{"compound": "amorphous InGaZnO4 of low density (5.53 g/cm³)", "system": "O atom (bonded to 3 In and 1 Zn; 2.56 Å from the defect) at an O vacancy holding one H (charge +1; as H on metal; the missing O was bonded to 1 In and 2 Zn; nearest metals Zn at 1.5 Å, Zn at 1.6 Å, In at 2.5 Å, Ga at 2.9 Å and Zn at 3.4 Å)", "method": "r2SCAN meta-GGA", "remark": "such values missed their lab check; a learned potential made the glass; the sign means little, as η is near 1", "electric quadrupole coupling constant C_Q of the O-17 nucleus [MHz]": -2.24, "asymmetry parameter η of the electric field gradient tensor": 0.93}
{"compound": "amorphous phase of In-Ga-Zn-O with 10:1:1 cation stoichiometry", "system": "O atom (bonded to 4 In; 3.57 Å from the defect) at an O vacancy holding one H (charge +1; as H on metal; the missing O was bonded to 3 In; nearest metals In at 2.1 Å, In at 2.3 Å, In at 2.4 Å, In at 2.9 Å and Zn at 3.2 Å)", "method": "LAK on r2SCAN geometries", "remark": "such values missed their lab check; a learned potential made the glass", "electric quadrupole coupling constant C_Q of the O-17 nucleus [MHz]": 1.42}
{"compound": "amorphous phase of In-Ga-Zn-O with 3:1:1 cation stoichiometry", "system": "O atom (bonded to 1 In and 3 Zn; to 1 In and 2 Zn without the defect; 2.68 Å from the defect) at interstitial H (charge +1; as a hydroxyl; nearest metals Zn at 2.5 Å, In at 2.7 Å, Zn at 2.7 Å, In at 2.8 Å and Zn at 2.8 Å)", "method": "LAK on r2SCAN geometries", "remark": "such values missed their lab check; a learned potential made the glass", "electric quadrupole coupling constant C_Q of the O-17 nucleus [MHz]": 4.58}
{"compound": "a-InGaO (In:Ga = 3:1)", "system": "O atom (neighbours In at 2.00 Å (which has 5 O), In at 2.03 Å (5 O), In at 2.24 Å (6 O), In at 2.62 Å (6 O); 2.72 Å from the defect) at an O vacancy holding one H (charge +1; as H on metal; the missing O was bonded to 3 In; nearest metals In at 2.0 Å, In at 2.1 Å, In at 2.2 Å, In at 3.7 Å and In at 3.7 Å)", "method": "HSE06 on r2SCAN geometries", "remark": "such values missed their lab check; a learned potential made the glass", "electric quadrupole coupling constant C_Q of the O-17 nucleus [MHz]": 4.38, "asymmetry parameter η of the electric field gradient tensor": 0.18}